pseudomorphic Rh film on Au(111) / r²SCAN+rVV10 / epitaxial strain vs. relaxed fcc (111) of the film material (tension > 0): 8.2 %